AM05 predicts that KNa₂MgH₅ in Immm has a mean electron effective mass of 0.51 electron masses.